First-principles data

| compound | case | theory | remark | electronic reaction energy [eV] | reaction free energy with each gas at 1 bar (200 °C) [eV] | reaction free energy with each gas at 1 bar (300 °C) [eV] | reaction free energy with each gas at 1 bar (400 °C) [eV] |
|---|---|---|---|---|---|---|---|
| reaction 2 [Al(N(CH3)2)3]2(g) + TiI4(g) → TiAl2(s) + 2 Al(N(CH3)2)I2(g) + 10 CH3NCH2(g) + 5 H2(g) | - | r2SCAN+rVV10//rev-vdW-DF2 | this method missed its lab check, putting depositions too far uphill | 19.22 | 6.70 | 4.49 | 2.27 |
| the reaction Ru(Me-amd)2(CO)2(g) + SiH4(g) → RuSi(s) + 2 CH3NCCH2(g) + 2 HCN(g) + 2 CO(g) + 5 H2(g) | Me-amd: N,N'-dimethylacetamidinate | RPBE//rev-vdW-DF2 | this method missed its lab check, putting depositions too far uphill | 6.13 | -1.04 | -2.29 | -3.55 |